Simulation summary

At the optB88-vdW//rev-vdW-DF2 level, the reaction C2H5* → CH3* + CH2* on Ru(0001) (remark: the same calculation in rev-vdW-DF2 missed its lab check) shows an activation barrier from the adsorbed reactant of 0.99 eV.